Computed values

Crystal	Space group	Theory	Average electron effective mass [m_e]
rhombohedral As2Sb2S3Se3	R3m	r2SCAN+D3(BJ)	0.30
cubic Mg3BeSe4	P-43m	LDA	0.19